First-principles data

gas-phase reaction CH3N(CH3)CH2CH2NCH2 → CH3N(CH2)CH3 + CH2NCH2
functional: optB88-vdW//PBE0-D3(BJ)
remark: not checked against measurements
298 K enthalpy of reaction: 254.7 kJ mol⁻¹

hydroxyl-covered anatase TiO2(001) with a terminal OH density of 4.7 × 10¹⁴ cm⁻², surface Ti atom (bonded to 6 O; 1.5 Å below the adsorbate-free surface's top heavy atom) beside reacted MoF6 (split into F5MoO (with O from the slab, on Ti) and F (on Ti)), coverage 0.78 per nm²
functional: r²SCAN+rVV10
remark: the real surface's full reconstruction is left out; other products may be lower
length of the shortest titanium–oxygen bond: 1.82 Å
longest Ti-O bond distance: 2.12 Å

β-SiC, Ta_i, charge +3, no free-carrier scattering, 1e20 defects/cm³
functional: r²SCAN + T-matrix and Boltzmann transport
remark: this method missed its lab check on dopants that give free carriers; the defect's scattering is probably a little low
average phonon-defect scattering rate at 2 THz due to force-constant changes only: 1.7 ns⁻¹
average phonon-defect scattering rate at 3 THz due to force-constant changes only: 27 ns⁻¹
average phonon-defect scattering rate at 4 THz due to force-constant changes only: 260 ns⁻¹
average phonon-defect scattering rate at 6 THz due to force-constant changes only: 43 ns⁻¹
average phonon-defect scattering rate at 8 THz due to force-constant changes only: 180 ns⁻¹
average phonon-defect scattering rate at 12 THz due to force-constant changes only: 180 ns⁻¹

unsupported (100) nanosheet comprising 6 cationic layers of orthorhombic Pca21-ZrO2, polar axis c, 1×2 cell, bare, doped with 2 Gd for Zr and 1 O vacancy per 51 Å² cell, dopants in the second cation layer
functional: r²SCAN+rVV10
remark: not checked against measurements; the doped film is only metastable
dissolution energy of bixbyite Gd2O3 with displaced host cations forming monoclinic ZrO2: 0.520 eV per Gd
change in vacuum-level offset upon doping (face nearer the dopants minus far face): -0.40 eV

splitting of Si(OH)F2–CH3 (a cluster mimicking low-k organosilica) at the Si–C bond by HF2⁻ under aqueous conditions, 3 further explicit waters, etchant at 1 mol/L, associative path
functional: LC-ωPBE-D3(BJ)/SMD//B3LYP-D4
remark: this method missed its lab check; the change with temperature is unreliable; B3LYP-D4 and ωB97M-V disagree, so the saddle may be misplaced
log10 of the Eyring rate constant per bond (s⁻¹) at 80 °C and 1 M etchant: -8.3

near-interfacial V_O in an amorphous Al2O3/In3GaZn2O8 bilayer, both layers amorphous, 2.1 Å into the amorphous Al2O3 from interface 2, at a site bonded to 2 Al
functional: HSE06
remark: one site in one model
net spin moment of the cell at charge 0: 0.00 μB
minimum Al–Al distance across the vacancy (q = 0): 2.77 Å

zinc-blende GaAs (space group F-43m), Nb on Ga's site, neutral, 2 unpaired electrons
functional: r2SCAN
nearest-neighbor Nb–As distance (4 As atoms): 2.54 Å
Nb–As stretching force constant for the 4 nearest As neighbors: 8.4 eV/Å²

SiO2(101) surface (α-cristobalite) bearing 4.9 OH/nm² as single silanols, reaction O-SiMe2(NMe2)* + N2H4 → O-SiMe2(NHNH2)* + HNMe2 (co-reactant's ligand exchange; following O-H* + SiMe2(NMe2)2 → O-SiMe2(NMe2)* + HNMe2; the grafted Si is bonded to one O of the surface), 1.63 nm² cell
functional: transition-state theory on r²SCAN+rVV10
remark: this method missed its lab check on barriers; a higher saddle may lie on the way
log10(k/s⁻¹) from the adsorbed state at 100 °C: -3.9
log10(k/s⁻¹) from the adsorbed state at 200 °C: -0.5
log10(k/s⁻¹) from the adsorbed state at 300 °C: 1.7
log10(k/s⁻¹) from the adsorbed state at 400 °C: 3.3

3C-SiC (space group F-43m) doped with 1.5×10²¹ cm⁻³ B occupying 3.12% of the C sites, periodic array of neutral dopants, at the undoped r2SCAN lattice, no spin-orbit coupling
functional: TASK on r²SCAN geometries
remark: not checked against measurements; its carriers are neither clearly free nor bound
net magnetisation per impurity atom: 0.73 μB
site-projected magnetic moment of B: 0.11 μB
magnetic moment on the ligands of B: 0.06 μB

free-standing hexagonal BN monolayer with one B atom replaced by In
functional: rev-vdW-DF2
remark: the conduction band edge is a weakly bound state; such values missed their lab check
trap depth E_c − E_t (-/0): 2.05 eV

gas-phase dissociative electron attachment e⁻ + AlCl2(OPh) → AlCl(OPh)⁻ + Cl
functional: PBE0-D3(BJ)//ωB97X-D3(BJ)
remark: not checked against measurements
thermochemical onset at 0 K: 2.69 eV

dhcp La (space group P63/mmc), r2SCAN structure
functional: HSE06 + Boltzmann transport with a constant mean free path
remark: the same calculation in r2SCAN missed its lab check; the structure isn't fully relaxed; the lattice has imaginary phonons at 295 K in one or more functionals
effective carrier density derived from the magnitude of the averaged Hall coefficient at 295 K: 4.02 ×10²² cm⁻³
Hall-effect mobility at 295 K per nm of carrier mean free path: 1.22 cm² V⁻¹ s⁻¹

homogeneous gas reaction TaBr5 + SiCl2 → Ta(SiBrCl2)Br4 (bond insertion)
functional: ωB97X-D3(BJ)
remark: the bond is only partly broken in the product
reaction entropy ΔS_r (298 K, 1 bar): -177.4 J/(mol K)
ΔZPE of reaction: 6.2 kJ mol⁻¹

amorphous InGaZnO4 (a-InGaZnO4), O atom (bonded to 2 In and 1 Ga; to 3 In and 1 Ga without the defect; 2.49 Å from the defect) at an O vacancy (charge 0; the missing O was bonded to 3 In and 1 Ga; nearest metals In at 1.7 Å, In at 2.2 Å, Ga at 2.2 Å, In at 2.3 Å and Ga at 3.5 Å)
functional: HSE06 on r²SCAN geometries
remark: such values missed their lab check; a learned potential made the glass; it may ionize in a larger cell
C_Q (e²qQ/h) of ¹⁷O: 6.68 MHz

substitutional Zn at the Ni site 0.1 Å below the Ni/Si-terminated NiSi(010) surface, axes b < a < c, Zn relaxes off the site
functional: RPBE on rescaled rev-vdW-DF2 geometries
remark: the same calculation in rev-vdW-DF2 missed its lab check on pure metals
energy to replace one nickel atom with zinc, using solid zinc and ferromagnetic solid nickel as reservoirs: 0.57 eV
segregation energy relative to the equivalent site 5.0 Å below the surface (negative if this site is favored): -1.47 eV

monoclinic ZrO2 (space group P2_1/c), Ti_Zr, charge +2, spin 1, about C1 symmetry, nucleus: O with 3 Zr at 2.04 to 2.16 Å, 2.78 Å from the atom with the most spin
functional: PBEsol on HSE06 geometries
remark: a lower, rearranged state exists
Fermi contact hyperfine coupling a_iso of ¹⁷O: -2.02 MHz
¹⁷O dipolar hyperfine coupling T (A∥ = a_iso + 2T): -4.12 MHz
¹⁷O C_Q: 0.95 MHz
net unpaired spin inside the atomic Voronoi polyhedron: 0.052 electrons

α-Al2O3, Hf_Al, in its lowest form at each charge
functional: HSE06
remark: not checked against measurements
change in defect formation energy at -1.5% volumetric strain under hydrostatic deformation, charge state -1, Fermi level at the VBM: 411 meV
change in defect formation energy at +1.5% volumetric strain under hydrostatic deformation, charge state -1, Fermi level at the VBM: -408 meV
formation energy at -2% (001) biaxial strain relative to the unstrained crystal, charge state -1, Fermi level at the valence band maximum: 1018 meV
formation energy at +2% (001) biaxial strain relative to the unstrained crystal, charge state -1, Fermi level at the valence band maximum: -1200 meV
strain-induced shift in formation energy for charge state q = -1 with E_F at the valence band maximum, uniaxial stress along [100], ε = -1%: 173 meV
strain-induced shift in formation energy for charge state q = -1 with E_F at the valence band maximum, uniaxial stress along [100], ε = +1%: -216 meV

a 3-atom Ta cluster on Al(111), lowest form found, unreacted with the surface
functional: r²SCAN+rVV10
remark: this method missed its lab check; includes a reaction with the surface
reaction energy for cluster(N) → cluster(N−1) + isolated adatom, all adsorbed: 2.84 eV

gaseous ReBr4, name: rhenium tetrabromide
functional: ωB97M-V without VV10//ωB97X-D3(BJ)
remark: not checked against measurements
isotropic static electronic polarizability: 20.0 Å³

Pt(111) bearing 8.4 terrace O per nm², etch step *PtO + *O → PtO2(g) (the Pt is an adatom, and takes O from the terrace), 1.07 nm² cell
functional: transition-state theory on r²SCAN+rVV10
remark: not checked against measurements; the products lie above the transition state; the saddle may be that of another motion
log10(k [s⁻¹]) of the activated step at 25 °C: 4.5
log10(k [s⁻¹]) of the activated step at 250 °C: 8.1
log10(k [s⁻¹]) of the activated step at 600 °C: 10.1

initially bare Ir(111), after adsorbing 15.7 N per nm², reaction NH3(g) → N(surface) + 3/2 H2(g), 0.76 nm² cell
functional: r²SCAN+rVV10
remark: this method missed its lab check; a rebuilt layer, which a real surface needn't reach
integral reaction energy at this coverage, averaged from zero coverage: 1.65 eV

Si(111) with one H on each top Si atom, etch step (*Si)3SiH + HCl(g) → (*Si)3SiCl + H2(g) (HCl replacing H), 1.15 nm² cell
functional: transition-state theory on rev-vdW-DF2//r²SCAN+rVV10
remark: r2SCAN+rVV10 missed its lab check on barriers
log10 of the reaction rate per free site (s⁻¹) from the gas at 1 Torr and 25 °C: -15.7
log10 of the reaction rate per free site (s⁻¹) from the gas at 1 Torr and 250 °C: -7.6
log10 of the reaction rate per free site (s⁻¹) from the gas at 1 Torr and 600 °C: -3.2
log10(k/s⁻¹) from the adsorbed state at 25 °C: -8.7

gas-phase abstraction Pt(MeCp)(CH3)3 + H → Pt(MeCp)(CH2)(CH3)2 + H2
functional: r²SCAN-D4//ωB97X-D3(BJ)
remark: the same calculation in ωB97M-V missed its lab check on transition metals' reaction enthalpies
H(products) − H(reactants) at 298 K: -34.0 kJ mol⁻¹

interstitial N inside the layer in free-standing monolayer ZrNCl (β)
functional: r²SCAN+rVV10
remark: not checked against measurements
binding energy of the free neutral atom to the sheet (positive if bound): 1.29 eV

aqueous reaction Si(NH2)2F-NHSiH3 + HF2⁻ (Si–N scission, SiN_x cluster model), 6 further explicit waters, etchant at 1 mol/L, associative path
functional: LC-ωPBE-D3(BJ)/SMD//B3LYP-D4
remark: this method missed its lab check; in ωB97M-V/SMD it lies below a neighboring minimum, so is no barrier from that side
free energy at 25 °C of the second activated complex (2 hydrogen transfers) relative to the sum of the individual reactant free energies: 4.5 kJ mol⁻¹

amorphous Ga-Zn oxide (Ga:Zn = 1:1), Zn atom (bonded to 4 O; 2.67 Å from the defect) at interstitial H (charge -1; as a hydroxyl; nearest metals Ga at 2.2 Å, Ga at 2.4 Å, Zn at 2.4 Å, Zn at 2.6 Å and Zn at 2.7 Å)
functional: r2SCAN
remark: not checked against measurements; a learned potential made the glass; metals trap two of the electrons, and in HSE06 such forms are almost never as stable as charge +1; includes a lasting rearrangement of the glass; without the cell's charged background, about 0.2 eV higher per unit of positive charge; with the core hole its sign may differ
initial-state chemical shift of the Zn 1s binding energy from its mean in the defect-free film: -0.08 eV
initial-state zinc 1s core-electron binding energy minus that of the same atom without the defect: -0.38 eV

substitutional Si on the Mo site in freestanding 2H-MoS2 monolayer
functional: HSE06
remark: not checked against measurements
formation energy when neutral (from diamond-structure Si and bcc Mo): 4.42 eV

β-Si3N4(0001) termination carrying 6.0 NH2 + 6.0 NH per nm², C atom (in a molecule with no bond to the surface; bonded to H and 2 O) of intact adsorbed HCOOH, coverage 0.67 per nm²
functional: r²SCAN+rVV10
internuclear distance of the carbon-hydrogen bond: 1.10 Å
length of the shortest carbon–oxygen bond: 1.22 Å
longest C-O bond distance: 1.31 Å
vertical offset Δz from the highest non-H atom of the pre-adsorption surface: 2.7 Å

the reaction Mo(NH2)F4* → MoF4* + NH2* on Mo/N-terminated β-Mo2N(001)
functional: rev-vdW-DF2
remark: this method missed its lab check; the program warned about an electronic state
reaction barrier measured from the adsorbed reactant: 1.00 eV

solid Ga(tBu)3, molecular crystal, space group P21/c, 8 formula units per primitive cell, hypothetical packing copied from the Al analogue, an ordered model of a disordered crystal
functional: rev-vdW-DF2
dens.: 1.179 g/cc
unit-cell length along the unique axis: 10.155 Å

GaN(0001) slab in which three of every four top gallium atoms carry OH and the fourth carries H2O, reaction OH* + aniline → NHPh* + H2O, 1.05 nm² cell, gas at 10 Pa
functional: transition-state theory on rev-vdW-DF2//r²SCAN+rVV10
remark: this method missed its lab check on sticking probabilities; other bonds change too; the polar slab has an unscreened field; the slab has a lower form
log10 of net reaction events per site per second at 150 °C, disregarding competing reactions: -9.2
log10 of net reaction events per site per second at 250 °C, disregarding competing reactions: -8.1
log10 of net reaction events per site per second at 350 °C, disregarding competing reactions: -7.3
log10 of net reaction events per site per second at 450 °C, disregarding competing reactions: -6.7

gas-phase dissociative electron attachment e⁻ + Si(OMe)3(OAc) → Si(OMe)3⁻ + OAc
functional: PBE0-D3(BJ)//ωB97X-D3(BJ)
remark: not checked against measurements
thermochemical onset at 0 K: 3.79 eV